First-principles data

Compound, Symmetry, Theory, Result
CoTiSi, P-62m, r2SCAN+SOC, magnetic anisotropy constant -0.055 MJ/m³; magnetic anisotropy energy -0.013 meV per magnetic atom
Pt2Ni6Ge, C2/m, r2SCAN+SOC, magnetic anisotropy constant 2.36 MJ/m³; magnetic anisotropy energy 0.26 meV per magnetic atom; magnetic anisotropy field 14 T
Mg2CoRh5B2, P4/mbm, r2SCAN+SOC, magnetic anisotropy constant -0.33 MJ/m³; magnetic anisotropy energy -0.26 meV per magnetic atom
Ti3Mn2Ru, P4/mmm, r2SCAN+SOC, magnetic anisotropy constant -0.14 MJ/m³; magnetic anisotropy energy -0.037 meV per magnetic atom
CuPt3Ni2, P4/mmm, r2SCAN+SOC, magnetic anisotropy constant -2.58 MJ/m³; magnetic anisotropy energy -0.64 meV per magnetic atom
Hf6VBi2, P-62m, r2SCAN+SOC, magnetic anisotropy constant 0.20 MJ/m³; magnetic anisotropy energy 0.25 meV per magnetic atom
CrV2Ge, P42/mmc, r2SCAN+SOC, magnetic anisotropy constant 0.057 MJ/m³; magnetic anisotropy energy 0.019 meV per magnetic atom
Ru5CrTi6, Immm, r2SCAN+SOC, magnetic anisotropy constant 0.036 MJ/m³; magnetic anisotropy energy 0.039 meV per magnetic atom
GaCo2MnN, P4/mmm, r2SCAN+SOC, magnetic anisotropy constant -1.34 MJ/m³; magnetic anisotropy energy -0.15 meV per magnetic atom
RhNi6Co2, C2/m, r2SCAN+SOC, magnetic anisotropy constant 1.07 MJ/m³; magnetic anisotropy energy 0.083 meV per magnetic atom; magnetic anisotropy field 2.5 T; magnetic hardness parameter 1.07; bound on the energy product 235 kJ/m³
IrNi5Cr2, Pbam, r2SCAN+SOC, magnetic anisotropy constant 0.71 MJ/m³; magnetic anisotropy energy 0.20 meV per magnetic atom; magnetic anisotropy field 4.2 T; magnetic hardness parameter 2.21; bound on the energy product 36 kJ/m³
VK3F6, C2/m, r2SCAN+SOC, magnetic anisotropy constant 0.0044 MJ/m³; magnetic anisotropy energy 0.0046 meV per magnetic atom
IrMnLaGe2, I-4m2, r2SCAN+SOC, magnetic anisotropy constant 2.50 MJ/m³; magnetic anisotropy energy 1.5 meV per magnetic atom
Ga2Ni9Cr, P4/mmm, r2SCAN+SOC, magnetic anisotropy constant -0.021 MJ/m³; magnetic anisotropy energy -0.017 meV per magnetic atom
Au3FeO6, C2/m, r2SCAN+SOC, magnetic anisotropy constant 0.045 MJ/m³; magnetic anisotropy energy 0.036 meV per magnetic atom
CrFe2Pt, I4/mmm, r2SCAN+SOC, magnetic anisotropy constant 5.19 MJ/m³; magnetic anisotropy energy 0.57 meV per magnetic atom; magnetic anisotropy field 24 T; magnetic hardness parameter 4.69; bound on the energy product 59 kJ/m³
UCrAcO6, P-31c, r2SCAN+SOC, magnetic anisotropy constant -0.027 MJ/m³; magnetic anisotropy energy -0.023 meV per magnetic atom
PtRh2Cr, I-4m2, r2SCAN+SOC, magnetic anisotropy constant -4.84 MJ/m³; magnetic anisotropy energy -1.7 meV per magnetic atom
AgVSb, P4/nmm, r2SCAN+SOC, magnetic anisotropy constant -0.018 MJ/m³; magnetic anisotropy energy -0.0068 meV per magnetic atom
Co8V, I4/mmm, r2SCAN+SOC, magnetic anisotropy constant -0.43 MJ/m³; magnetic anisotropy energy -0.030 meV per magnetic atom
Mn, P63/mmc, r2SCAN+SOC, magnetic anisotropy constant -0.49 MJ/m³; magnetic anisotropy energy -0.041 meV per magnetic atom
MoMn2Ir, Imm2, r2SCAN+SOC, magnetic anisotropy constant 1.40 MJ/m³; magnetic anisotropy energy 0.25 meV per magnetic atom
Co5Mg2B4, Fmmm, r2SCAN+SOC, magnetic anisotropy constant 0.22 MJ/m³; magnetic anisotropy energy 0.076 meV per magnetic atom
yavapaiite (KFeS2O8), -, r2SCAN+SOC, magnetic anisotropy constant 0.046 MJ/m³; magnetic anisotropy energy 0.048 meV per magnetic atom